{"formula": "(0001) Mo3Sn surface", "sg": "P63/mmc, #194", "case": "4.7 Å film", "xc": "DFT-PBEsol", "electronic density of states near the Fermi level (within about 0.2 eV) [states/eV per atom]": 0.799}